Calculated properties

bare Cu(110) surface, ordered monolayer of the phosphonic acid C12H27O3P (R-PO(OH)2 → RPO3H* + ½ H2, R = dodecyl), 4.46 molecules per square nanometre, with 2 in the computational cell / rev-vdW-DF2 (remark: not checked against measurements; a thicker slab binds a little more weakly) / reaction energy per molecule (from the uncoated surface and the gas, negative if favourable): -2.91 eV / reaction energy per area (from the uncoated surface and the gas, negative if favourable): -13.0 eV/nm²
bare Pt(111) surface, ordered monolayer of the phosphonic acid C11H25O4P (R-PO(OH)2 → RPO3H* + ½ H2, R = 11-hydroxyundecyl), 4.28 molecules per square nanometre, with 2 in the computational cell / r²SCAN+rVV10 on rev-vdW-DF2 geometries (remark: not checked against measurements) / reaction energy per molecule (from the uncoated surface and the gas, negative if favourable): -1.96 eV / work function of the uncoated surface: 5.84 eV
wurtzite ZnO, clean (10$\bar{1}$0) surface, ordered monolayer of the alcohol C10H5F17O (R-OH → RO* + H*, R = 1H,1H,2H,2H-perfluorodecyl, H* on a surface anion), 2.39 molecules per square nanometre, with 2 in the computational cell / optB88-vdW on rev-vdW-DF2 geometries (remark: not checked against measurements; protons moved, so the layer isn't quite the equation's product) / reaction energy per molecule (from the uncoated surface and the gas, negative if favourable): -2.49 eV
bare tetragonal SrTiO3(001), SrO-ended, ordered monolayer of the phosphonic acid C8H19O3P (R-PO(OH)2 → RPO3H* + H*, R = octyl, H* on a surface anion), 2.2 molecules per square nanometre, with 2 in the computational cell / r²SCAN+rVV10 on rev-vdW-DF2 geometries (remark: not checked against measurements; protons moved, so the layer isn't quite the equation's product; includes a rearrangement of the surface) / reaction energy per molecule (from the uncoated surface and the gas, negative if favourable): -4.23 eV
bare Ta(110) surface, ordered monolayer of the phosphonic acid C11H25O3P (R-PO(OH)2 → RPO3H* + ½ H2, R = undecyl), 4.35 molecules per square nanometre, with 1 in the computational cell / rev-vdW-DF2 (remark: not checked against measurements) / reaction energy per molecule (from the uncoated surface and the gas, negative if favourable): -3.89 eV / reaction energy per area (from the uncoated surface and the gas, negative if favourable): -16.9 eV/nm² / work function of the uncoated surface: 4.98 eV
clean hexagonal La$_2$O$_3$(0001) slab, ordered monolayer of the amine C4H11N (R-NH2 → RNH2*, R = butyl), 4.99 molecules per square nanometre, with 2 in the computational cell / BEEF-vdW on rev-vdW-DF2 geometries (remark: not checked against measurements) / reaction energy per molecule (from the uncoated surface and the gas, negative if favourable): -0.38 eV
bare Pd(111) surface, ordered monolayer of the thiol C4H10S (R-SH → RS* + ½ H2, R = butyl), 4.36 molecules per square nanometre, with 2 in the computational cell / rev-vdW-DF2 (remark: not checked against measurements; r2SCAN+rVV10's magnetism here may be an artefact) / reaction energy per molecule (from the uncoated surface and the gas, negative if favourable): -1.83 eV / reaction energy per area (from the uncoated surface and the gas, negative if favourable): -8.0 eV/nm² / work function of the uncoated surface: 5.56 eV
bare Ir(111), ordered monolayer of the sulfonic acid C12H26O3S (R-SO3H → RSO3* + ½ H2, R = dodecyl), 5.24 molecules per nm², 1 per cell / optB88-vdW on rev-vdW-DF2 geometries (remark: not checked against measurements; a thicker slab probably binds a little more strongly) / reaction energy per molecule (from the uncoated surface and the gas, negative if favourable): -2.17 eV